| Crystal | Symmetry | Theory | Remark | Highest zone-center phonon [cm-1] |
|---|---|---|---|---|
| KHTeO3 | P-1 | MACE-MPA-0 (machine-learned potential) | without LO-TO splitting | 2947 |